Q: What does HSE06 give for a (001) slab of CsAuTe (Pmma, orthorhombic) (14.5 Å film)?
A: The theoretical band gap is 1.87 eV.

Q: What does PBEsol give for a (001) slab of MnNi5Zn6 (Immm, orthorhombic) (5.6 Å film)?
A: The theoretical band gap is 0.00 eV.

Task: estimate the MACE-MPA-0 (machine-learned potential) result for NbCu2Zn3 (P4/mmm) (remark: doubtful: it relaxed to a cell whose proportions differ from the given one's by over 8%).
Answer: volume 14.0 Å³/atom

Q: What does vdW-DF2 give for a neutral Al self-interstitial (Al(i)) in Ag3Al4 (R3, rhombohedral) (28-atom cell, Al-rich) (remark: doubtful: it includes the strain energy of another functional's geometry)?
A: The formation energy is 3.63 eV.